r2SCAN predicts that NaSn2P2 (R-3m) has a formation energy of -0.29 eV/atom.
r2SCAN predicts that TiO(SeO4) (Pnma) has a formation energy of -1.73 eV/atom.
r2SCAN gives La2Cd3Sn3O12 (P-1) a formation energy of -2.15 eV/atom.
optB86b-vdW gives Ge2Sb2Se5 (P-3m1) a formation energy of -0.26 eV/atom.
r²SCAN+rVV10 predicts that Cs5KAs2 (P4/mmm) has a formation energy of -0.41 eV/atom.
PBE predicts that LuSeCl (P2_1/m) has a formation energy of -1.95 eV/atom.
r2SCAN predicts that ThSe (thorium monoselenide) (P-6m2) has a formation energy of -1.64 eV/atom.
r²SCAN+D4 gives MoO2Cl2 (molybdenum(VI) dichloride dioxide) (Cc) a formation energy of -1.66 eV/atom. When MoO2Cl2 (phase not stated) is measured, the formation enthalpy is -171.4 kcal/mol (298 K).